O7 Sb2 Si1 (P63/m) by PBEsol => atomic volume 15.0 Å³/atom
O4 Ti1 V1 (Cmmm) by PET-OMat-S (machine-learned potential) => atomic volume 10.5 Å³/atom